First-principles data

Formula; Symmetry; Method; Remark; Energy relative to the composition-weighted average of YbCu₂ and GdCu₂ in their Fd-3m forms [meV atom⁻¹]
Yb3GdCu8; P-4m2; MACE-MPA-0 (machine-learned potential); doubtful; -4.089